Simulation summary

| Compound | Case | Theory | Number of gallium vacancies remaining | Number of indium vacancies remaining | Number of oxygen vacancies remaining | Number of zinc vacancies remaining | Number of displaced atoms remaining (interstitial, off-site or antisite) | Number of atoms relocated to another lattice site of their own species |
|---|---|---|---|---|---|---|---|---|
| indium gallium zinc oxide InGaZnO4 | O knock-on, layered, Ga/Zn-ordered, axes b < a < c, PKA bonded to 1 Ga and 3 In, 182-atom supercell, 0 K, recoil ~3° off [001], 56° from the closest bond direction, impact parameter 1.7 Å to the O atom 4.5 Å ahead, single trajectory, recoil energy 15.7 eV | r2SCAN molecular dynamics | 0.00 | 0.00 | 1 | 0.00 | 1 | 0.00 |